BeCdSSe (space group Pmn21, orthorhombic), ε_biax = +0.8% in the (001) plane by r²SCAN → elastic strain energy 1.132 meV/atom, average in-plane stress (tensile positive) 1.072 GPa
Fr2BaSrF6 (space group Fm-3m), +1% biaxial strain in the (111) plane by GGA-PBEsol → softest optical mode frequency at q = 0 (negative if unstable) -70.35 cm⁻¹